Calculated properties

When Sr2IrO4 (I4/mmm) (pressurized to 15 GPa) is calculated with LDA, the density of states within about 0.2 eV of the Fermi energy is 0.436 states/eV per atom.
We ran PBEsol on HoCoC (P42/mmc) and found that its density of states within about 0.2 eV of the Fermi energy is 2.459 states/eV per atom, its near-E_F spin polarization is -81.79 % and its largest on-site spin moment is 3.678 μB.